{"compound": "MoCr4Pt", "space_group": "F-43m", "method": "optB88-vdW", "density of states within about 0.4 eV of the Fermi level [states/eV per atom]": 0.981}
{"compound": "Sc-Nb-Al compound ScNb2Al", "space_group": "P4/mmm", "system": "Ti on the Sc site (Ti(Sc)), site fraction 1/8", "method": "BEEF-vdW", "density of states within about 0.4 eV of the Fermi level [states/eV per atom]": 0.904}
{"compound": "MnAl6", "space_group": "Cmcm", "system": "Si substituting for Al (site 1 of 3), 1 in 36", "method": "hybrid DFT (HSE06)", "density of states within about 0.4 eV of the Fermi level [states/eV per atom]": 0.211}
{"compound": "NaPdTl2F6", "space_group": "I4/mmm", "method": "hybrid DFT (HSE06)", "density of states within about 0.4 eV of the Fermi level [states/eV per atom]": 0.269}
{"compound": "Ba2GaTe4 (barium gallium telluride)", "space_group": "P21/m", "method": "r2SCAN+SOC", "remark": "doubtful: the k-mesh, or the interpolation on it, may be too coarse", "density of states within about 0.4 eV of the Fermi level [states/eV per atom]": 0.041}
{"compound": "Y-Co-Sn compound Y3Co2Sn3", "space_group": "P-1", "method": "v2-sregTM", "density of states within about 0.4 eV of the Fermi level [states/eV per atom]": 0.664}
{"compound": "Mo-Al compound Mo3Al8", "space_group": "C2/m", "system": "Au on the Mo site (Au(Mo)) (11-fold site), 16.7% Au substitution", "method": "DFT-PBEsol", "density of states within about 0.4 eV of the Fermi level [states/eV per atom]": 0.326}
{"compound": "Y6GeTe3Se2", "space_group": "C2/m", "method": "hybrid DFT (HSE06)", "density of states within about 0.4 eV of the Fermi level [states/eV per atom]": 0.337}
{"compound": "PdSi2P3", "space_group": "Imm2", "method": "optB86b-vdW", "density of states within about 0.4 eV of the Fermi level [states/eV per atom]": 0.153}
{"compound": "D022 NbPd3", "space_group": "I4/mmm", "system": "Li substituting for Pd (site 1 of 2), 3.7% Li", "method": "DFT (r2SCAN)", "density of states within about 0.4 eV of the Fermi level [states/eV per atom]": 0.487}
{"compound": "Cu3PS4", "space_group": "P-43m", "system": "neutral S antisite on the Cu site (S(Cu)), 32-atom simulation cell", "method": "AM05", "density of states within about 0.4 eV of the Fermi level [states/eV per atom]": 0.285}
{"compound": "MoCo3Si5", "space_group": "I-4m2", "system": "Ru substituting for Co (next to 8 Si), 1 in 12", "method": "hybrid DFT (HSE06)", "density of states within about 0.4 eV of the Fermi level [states/eV per atom]": 0.200}